Computed values

HSE06+D3(BJ) gives C10H10F6IN2P (C2/m) a calculated direct gap Eg,dir of 4.718 eV. PBEsol gives layered LiNbO2 (-3% uniaxial strain along [1-100]) a harmonic mean of the directional hole effective masses of 0.680 m0, a strain energy Es of 11.82 meV per atom and a uniaxial normal stress (compression negative) of -13.22 GPa.